PBEsol run on orthorhombic SnNiCu₂ (No. 38), (001) biaxial strain, ε_∥ = +2%, ε_⊥ = 0 finished: mean distance to the nearest neighbour = 2.582 Å, shortest distance from Cu to its first shell of neighbours = 2.522 Å, longest distance from Cu to its first shell of neighbours = 3.008 Å
PBE run on orthorhombic ZnGePAs (No. 24), +2% strain along the [010] axis, no transverse cell relaxation finished: mean distance to the nearest neighbour = 2.419 Å, shortest distance from Ge to its first shell of neighbours = 2.393 Å, longest distance from Ge to its first shell of neighbours = 2.474 Å
PBE run on MoSe₂, 2D sheet finished: mean distance to the nearest neighbour = 2.543 Å, height between the outermost atoms = 3.342 Å, lattice constant a = 3.321 Å, mean distance from the Se site to its 3 nearest neighbours = 2.543 Å
PBEsol run on monoclinic CoFeO₂ (No. 10), (100) biaxial strain, ε_∥ = -2.25%, ε_⊥ = 0 finished: mean distance to the nearest neighbour = 2.044 Å, shortest distance from Co to its first shell of neighbours = 2.044 Å, longest distance from Co to its first shell of neighbours = 2.071 Å
rev-vdW-DF2 run on WMoTe4 (P-6m2), +4.5% biaxial strain in the (0001) plane, other dimensions held finished: mean distance to the nearest neighbour = 2.769 Å, shortest distance from W to its first shell of neighbours = 2.770 Å, longest distance from W to its first shell of neighbours = 2.770 Å
PBEsol run on w-BN, shear strain of +2.25% between the [11̄00] and [112̄0] directions finished: mean distance to the nearest neighbour = 1.550 Å, shortest distance from N to its first shell of neighbours = 1.550 Å, longest distance from N to its first shell of neighbours = 1.575 Å
LDA run on rhombohedral GeC (No. 166), fixed SiC cell finished: mean distance to the nearest neighbour = 1.716 Å, mean distance from the Ge site to its 3 nearest neighbours = 1.910 Å
PBE run on EuPdNiAs2 (P4/nmm), on the lattice of EuPdPtAs2 finished: mean distance to the nearest neighbour = 2.686 Å, mean distance from the Ni site to its 4 nearest neighbours = 2.500 Å